Computed values

Crystal	Symmetry	Case	Theory	Remark	Result
Cr2CoGe	#216	(110) facet, film thickness 4.0 Å	PBEsol	doubtful	density of states within about 0.2 eV of the Fermi level 0.912 states/eV per atom; largest spin moment on one atom 1.620 μB
Ba4PtP	C2/c	(001) surface, 12.7 Å film	vdW-DF3-opt2	-	work function 2.62 eV
Nb2CrMo3	#166	-	rSCAN	doubtful: it includes the strain energy of another functional's geometry	energy of mixing from NbCr2 and NbMo2 in the Fd-3m structure 18.01 meV/atom
wolframite-type GaTaO4	-	zirconium replacing gallium (ZrGa), sublattice concentration 1/4	MACE-MPA-0 (machine-learned potential)	-	substitution energy -4.10 eV